* tetragonal AgRh2Hf (P4/mmm), neutral Ag-site vacancy (V_Ag), 32-atom cell, from the pure elements: GGA-PBEsol defect formation enthalpy ΔHf 2.1 eV
* Zr4MoIr3 (I4/mmm), neutral Ir-on-Zr antisite, 32-atom cell, from the pure elements: GGA-PBEsol defect formation enthalpy ΔHf 2.3 eV
* cubic MgLi2Si (F-43m), neutral Mg-on-Li antisite (Mg_Li) (next to 4 Li and 4 Si), 64-atom cell, from the pure elements: LAK (remark: doubtful: it includes the strain energy of another functional's geometry) defect formation enthalpy ΔHf 0.8 eV
* MgPd14In (P4/mmm), neutral Pd vacancy (site 3 of 5), 32-atom cell, from the pure elements: r2SCAN meta-GGA (remark: doubtful) defect formation enthalpy ΔHf 1.4 eV
* Heusler InCu2Ti, neutral Cu-on-Ti antisite (Cu_Ti), 32-atom cell, from the pure elements: r2SCAN meta-GGA defect formation enthalpy ΔHf 1.1 eV
* monoclinic Ga8Te3Se4S (Pm), neutral Te-site vacancy (V_Te) (site 1 of 3), 32-atom cell, from the pure elements: PET-OMAD-S+D3(BJ) (machine-learned potential) defect formation enthalpy ΔHf 2.2 eV
* rhombohedral ZrHfGe2 (R-3m), neutral Zr-on-Hf antisite (Zr_Hf), 28-atom cell, from the pure elements: r2SCAN+SOC (remark: doubtful: it includes the strain energy of another functional's geometry) defect formation enthalpy ΔHf -0.3 eV
* Y2PdAu3Ga4 (P-4m2), neutral Ga vacancy (site 3 of 3), 30-atom cell, from the pure elements: r2SCAN meta-GGA defect formation enthalpy ΔHf 1.4 eV